Computed values

[PBEsol] Y2PbC in P63/mmc, on the lattice of Y2SnC: density of electronic states g(E) within roughly 0.2 eV on either side of the Fermi level = 0.410 states/eV per atom, VRH shear modulus G = 52.34 GPa, polycrystalline Young's modulus (Hill) = 131.1 GPa, single-crystal elastic constant C11 = 161.2 GPa, single-crystal elastic constant C12 = 54.94 GPa, single-crystal elastic constant C13 = 49.68 GPa
[sX-LDA] Lu3O in R-3c: density of electronic states g(E) within roughly 0.2 eV on either side of the Fermi level = 0.845 states/eV per atom
[HISS] ZrTaNbSb in I4/mmm: density of electronic states g(E) within roughly 0.2 eV on either side of the Fermi level = 0.463 states/eV per atom
[r2SCAN] Sc5IrIn4 in P4/mmm, +1% biaxial strain in the (001) plane: density of electronic states g(E) within roughly 0.2 eV on either side of the Fermi level = 0.704 states/eV per atom, strain-induced change in total energy = 0.470 meV/atom, mean biaxial stress (tension positive) = 0.725 GPa